Within ωB97M-V/SMD//B3LYP-D4 with no outer waters, the aqueous conversion of [Zr(C3H2O4)(OH)2(H2O)3] (distorted pentagonal bipyramidal, singlet, ligand bound by 2 carboxyl O) to [Zr(C3H2O4)(OH)2(H2O)2] (octahedral, singlet, ligand bound by 2 carboxyl O) (balanced by liquid water; ligand, in any protonation state: malonate) (remark: not checked against measurements) is found to have a standard free energy change ΔG° at 25 °C of -7.6 kJ/mol. the aqueous conversion of [TeCl2(OH)2(H2O)] (distorted square pyramidal, singlet) to [TeCl2(OH)2(H2O)2] (octahedral, singlet) (water gained or lost referenced to the liquid) was studied in ωB97M-V/SMD//B3LYP-D4 with no outer waters (remark: not checked against measurements), where its standard free energy change ΔG° at 25 °C equals 24.7 kJ/mol. the aqueous conversion of [Ru(C6H15NO3)(H2O)3]³⁺ (octahedral, doublet, ligand bound by 2 alcohol OH and 1 amine N, protonated at alcohol O and coordinated alcohol O ×2) to [Ru(C6H16NO3)(OH)(H2O)4]³⁺ (octahedral, doublet, ligand bound by 1 alcohol OH, protonated at alcohol O ×2, amine N and coordinated alcohol O) (balanced by liquid water; ligand, in any protonation state: triethanolamine) was studied in ωB97M-V/SMD//B3LYP-D4 with no outer waters (remark: not checked against measurements), where its standard free energy change ΔG° at 25 °C equals 37.4 kJ/mol. Within PBE0-D3(BJ)/SMD//B3LYP-D4 with no outer waters, the aqueous conversion of [Co(H2O2)(O2)(H2O)4]⁺ (octahedral, quintet, ligand bound by 1 O and 1 OH, protonated at O and coordinated O) to [Co(HO2)2(H2O)4]⁺ (octahedral, singlet, ligand bound by 2 O, protonated at O ×2) (balanced by liquid water; ligand, in any protonation state: peroxide) (remark: not checked against measurements; a ligand is largely a radical, so the oxidation state is only formal) is found to have a standard free energy change ΔG° at 25 °C of 85.0 kJ/mol. the aqueous conversion of [Zn(C3H4N2)(H2O)5]²⁺ (octahedral, singlet, ligand bound by 1 ring N, protonated at ring N) to [Zn(C3H4N2)(H2O)4]²⁺ (trigonal bipyramidal, singlet, ligand bound by 1 ring N, protonated at ring N) (balanced by liquid water; ligand, in any protonation state: imidazole) was studied in ωB97M-V/SMD//B3LYP-D4 with no outer waters (remark: not checked against measurements), where its standard free energy change ΔG° at 25 °C equals 0.8 kJ/mol. the aqueous conversion of [Zn(CH4N2S)(H2O)5]²⁺ (octahedral, singlet, ligand bound by 1 S) to [Zn(CH4N2S)(H2O)4]²⁺ (trigonal bipyramidal, singlet, ligand bound by 1 S) (balanced by liquid water; ligand, in any protonation state: thiourea) was studied in ωB97M-V/SMD//B3LYP-D4 with no outer waters (remark: not checked against measurements), where its standard free energy change ΔG° at 25 °C equals 1.1 kJ/mol. Within r²SCAN-D4/SMD//B3LYP-D4 with no outer waters, the aqueous conversion of [Ba(H2O)9]²⁺ (capped square antiprismatic, singlet) to [Ba(H2O)7]²⁺ (capped trigonal prismatic, singlet) (water gained or lost referenced to the liquid) (remark: not checked against measurements) is found to have a standard free energy change ΔG° at 25 °C of 4.3 kJ/mol. the aqueous conversion of [MoO3(C6H4NO2)(H2O)]⁻ (octahedral, singlet, ligand bound by 1 carboxyl O and 1 ring N) to [MoO3(C6H4NO2)]⁻ (trigonal bipyramidal, singlet, ligand bound by 1 carboxyl O and 1 ring N) (balanced by liquid water; ligand, in any protonation state: picolinate) was studied in ωB97M-V/SMD//B3LYP-D4 with 12 explicit outer waters and a learned potential's vibrations (remark: not checked against measurements; unsure by about 10 kJ/mol), where its standard free energy change ΔG° at 25 °C equals 8.0 kJ/mol. the aqueous conversion of [Co(C2H3O2)(OH)(H2O)4] (octahedral, quartet, ligand bound by 1 carboxyl O) to [Co(C2H3O2)(OH)(H2O)2] (trigonal bipyramidal, quartet, ligand bound by 2 carboxyl O) (balanced by liquid water; ligand, in any protonation state: acetate) was studied in LC-ωPBE-D3(BJ)/SMD//B3LYP-D4 with no outer waters (remark: not checked against measurements), where its standard free energy change ΔG° at 25 °C equals -14.7 kJ/mol. the aqueous conversion of [Zr(NO3)(OH)3(H2O)2] (distorted octahedral, singlet, ligand bound by 1 O) to [Zr(NO3)(OH)3(H2O)3] (capped octahedral, singlet, ligand bound by 1 O) (balanced by liquid water; ligand, in any protonation state: nitrate) was studied in ωB97M-V/SMD//B3LYP-D4 with no outer waters (remark: not checked against measurements), where its standard free energy change ΔG° at 25 °C equals 22.0 kJ/mol. the aqueous conversion of [Sc(H2O)7]³⁺ (capped octahedral, singlet) to [Sc(H2O)6]³⁺ (octahedral, singlet) (water gained or lost referenced to the liquid) was studied in r²SCAN-D4/SMD//B3LYP-D4 with no outer waters (remark: not checked against measurements), where its standard free energy change ΔG° at 25 °C equals 3.5 kJ/mol. the aqueous conversion of [Ce(H2O)9]⁴⁺ (tricapped trigonal prismatic, singlet) to [Ce(H2O)8]⁴⁺ (square antiprismatic, singlet) (water gained or lost referenced to the liquid) was studied in ωB97M-V/SMD//B3LYP-D4 with no outer waters (remark: not checked against measurements), where its standard free energy change ΔG° at 25 °C equals 5.7 kJ/mol.